First-principles data

Within r²SCAN-D4//PBE0-D3(BJ), the gas-phase reaction BMe3(AsH3) → BMe3 + AsH3 (remark: this method missed its lab check; a ligand is only loosely held) is found to have a bond-breaking enthalpy at 298 K of 3.1 kJ mol⁻¹.
Within r²SCAN+rVV10//rev-vdW-DF2, the reaction Al(CH3)(Cp)* → Al(Cp)* + CH3* on Al/Ni-terminated NiAl(110) (remark: this method puts whole depositions too far uphill) is found to have a reaction energy for separately adsorbed reactants and products of -0.36 eV.
oxygen occupying one nitrogen site in a single layer of β-ZrNCl in vacuum was studied in dielectric-dependent range-separated hybrid r²SCAN (remark: a shallow level, mostly set by the cell's size; depends on the cell's size; such values missed their lab check), where its donor level (0/+) above Ev equals 3.08 eV, its donor level (0/+) below Ec equals 0.80 eV and its (+1/0) charge transition level relative to the vacuum level equals -4.89 eV.
Ti(NH2)I3 on the mixed nitrogen/titanium-terminated TiN (100) surface was studied in RPBE//rev-vdW-DF2 (remark: the same calculation in rev-vdW-DF2 missed its lab check), where its formation energy w.r.t. Ti(s) + HI(g) + NH3(g) + H2(g) equals -5.70 eV.
Within DFT (r2SCAN), polar orthorhombic (Pca21) Hf0.5Zr0.5O2 with Bi on 12.5% of the cation sites and compensating vacancies on 3.12% of the O sites (stress-free, one quasi-random Hf14Zr14Bi4O62 cell, single domain, axis 1 the long one and 3 along the polarization as counted from fluorite) (remark: not checked against measurements) is found to have a piezoelectric stress constant e33 of -1.54 C/m2, a piezoelectric stress constant e31 of -2.05 C/m2, a piezoelectric stress constant e32 of -1.74 C/m2, a piezoelectric stress constant e15 of -0.47 C/m2 and a piezoelectric stress constant e24 of 0.62 C/m2.
Within DD-RSH-CAM, phosphorus replacing oxygen in baddeleyite (ZrO2) (4e site, 3 Zr + 1 O neighbors, mean distance 2.21 Å) (remark: an unsure finite-size correction; this method missed its lab check) is found to have a transition level (3+/5+) above Ev of 3.38 eV and a transition level (3+/5+) below Ec of 2.90 eV.
Within r²SCAN+rVV10, the reaction O-H* + InMe3 → O-InMe2* + CH4 (first ligand exchange) on OH/H-terminated Si(100)-(2×1) (one of each per dimer, all OH on the same side of the dimer row) (1.18 nm² supercell) (remark: not checked against measurements) is found to have an E(pre-reaction complex) − E(surface) − E(gas-phase reactant) of -0.93 eV, an energy of reaction ΔEr (reactants and products both separated) of -1.80 eV, an energy change on going from infinitely separated reactants to surface-bound products, before any desorb of -1.97 eV and a desorption energy E_des of the gaseous product of 0.17 eV.
the gas-phase dissociative electron attachment e⁻ + BClI → BI + Cl⁻ was studied in B2GP-PLYP-D3(BJ)//ωB97X-D3(BJ) (remark: not checked against measurements), where its 0 K thermochemical limit for the reaction equals 0.28 eV.